Simulation summary

| formula | space group | system | functional | remark | result |
|---|---|---|---|---|---|
| triclinic AuInTe2 | P1 | +1.6% (001) biaxial strain, out-of-plane dimension fixed | DFT-PBEsol | without LO-TO splitting | highest phonon wavenumber at q = 0 (without LO–TO splitting) 180 cm^-1 |
| orthorhombic Ba3SSe2 | Immm | - | PET-OMat-S (machine-learned potential) | - | bulk elastic modulus 37 GPa |
| monoclinic Mn2Se4Sn | P2/m | - | DFT-PBEsol | doubtful: it relaxed to a cell whose proportions differ from the given one's by over 8% | minimum optical phonon frequency ω_min at the Γ point (imaginary modes negative) 59.78 cm^-1 |
| GeSi10C | P3m1 | - | MACE-MPA-0 (machine-learned potential) | - | minimum optical phonon frequency ω_min at the Γ point (imaginary modes negative) 58.48 cm^-1 |
| trigonal AlAuS2 | P3m1 | - | hybrid DFT (HSE06) | - | theoretical smallest direct gap 2.421 eV; mh* (harmonic average over directions) 0.542 m_0 |
| trigonal AlCo2Si2 | P-3m1 | - | DFT-PBEsol | - | ρλ along the c-axis 20.90 10⁻¹⁶ Ω m² |
| hexagonal titanium arsenide | P63/mmc | - | SevenNet-l3i5 (machine-learned potential) | - | atomic volume 17.5 A^3/atom |
| monoclinic ordered Hf0.5Ti0.5Si2C3 | Cm | - | HISS | - | theoretical smallest direct gap 1.926 eV; mh* (harmonic average over directions) 1.041 m_0 |
| tetragonal Al3CuRh2 | P4/mmm | - | DFT-PBEsol | without LO-TO splitting | highest phonon wavenumber at q = 0 (without LO–TO splitting) 377 cm^-1 |
| tetragonal Ag2Si2Sr | I4/mmm | - | DFT (r2SCAN) | - | ρλ along the c-axis 12.48 10⁻¹⁶ Ω m² |
| NaSr2InI2Br4 | P1 | - | DFT (r2SCAN) | - | theoretical smallest direct gap 3.703 eV |
| L12 Pt3V | - | under uniaxial strain of -1% in the [111] direction | DFT-PBEsol | - | minimum optical phonon frequency ω_min at the Γ point (imaginary modes negative) 113.6 cm^-1 |
| FePtMnNi5 | P4/mmm | - | DFT (r2SCAN) | without LO-TO splitting | highest phonon wavenumber at q = 0 (without LO–TO splitting) 283 cm^-1 |
| Lu4Ir2AgAuC2 | I4/mmm | - | HISS | - | atomic volume 18.2 A^3/atom |
| hexagonal AlBaCu2 | P63/mmc | - | r2SCAN+D3(BJ)-ATM | - | formation energy per atom -0.20 eV/atom |
| Ga5As4Sb | I-4m2 | - | AM05 | - | formation energy per atom -0.27 eV/atom |